Simulation summary

[SevenNet-l3i5 (machine-learned potential)] Y4Au3Zn (P4/mmm), Sn substituting for Zn, 1 in 4: ΔE_sub = -0.8 eV
[rVV10] Bi3InSe6 (Cm, #8), Si_Bi (site 2 of 3), site fraction 1/9: ΔE_sub = 1.1 eV
[r2SCAN] La2InGe2 (P4/mbm), Ga substituting for In, 1 in 6: ΔE_sub = 0.3 eV
[PBEsol] Sn7Ge7Si2 (P3m1), In substituting for Ge (site 3 of 7), 1 in 21: ΔE_sub = 0.5 eV
[r2SCAN+rVV10] Co2GaIr2Mn2Si (P-4m2, #115), In_Ga, site fraction 1/4: ΔE_sub = 1.1 eV
[mBEEF] Br2F4Rb2Se (I4/mmm, #139), Ba_Rb, site fraction 1/8 (remark: doubtful: it includes the strain energy of another functional's geometry): ΔE_sub = -2.3 eV
[TM] Mn4RhTa (F-43m, #216), vanadium-on-manganese substitution, site fraction 1/16 (remark: doubtful: it includes the strain energy of another functional's geometry): ΔE_sub = -0.1 eV
[r2SCAN] tantalum(IV) oxide (I41/a, #88), Sc_Ta, site fraction 1/8: ΔE_sub = -2.9 eV
[r2SCAN+rVV10] yttrium monoaluminate perovskite, Fe_Al, site fraction 1/8 (remark: doubtful: it includes the strain energy of another functional's geometry): ΔE_sub = 4.6 eV
[r2SCAN+SOC] AuGaLa6 (C2/m, #12), Zn_Au, site fraction 1/4: ΔE_sub = 1.0 eV
[PBEsol] S4Se4Sn3Zr (C2/m, #12), I_S (next to 2 Sn and 1 Zr), site fraction 1/8: ΔE_sub = -0.3 eV
[SevenNet-0 (machine-learned potential)] BeTe4Zn3 (P3m1, #156), B_Be, site fraction 1/4: ΔE_sub = 2.0 eV
[TM] rhombohedral graphite (carbon), Li_C, site fraction 1/64 (remark: doubtful: it includes the strain energy of another functional's geometry): ΔE_sub = 6.7 eV
[GAM] SC16 gallium monoarsenide (Pa-3, #205), Sn_Ga, site fraction 1/32 (remark: doubtful: it includes the strain energy of another functional's geometry): ΔE_sub = 0.5 eV
[HSE06] AlNb2Sc (P4/mmm, #123), Mg_Sc, site fraction 1/8: ΔE_sub = 0.7 eV
[PBEsol] awaruite (FeNi3), Pt_Ni, site fraction 1/24: ΔE_sub = -0.2 eV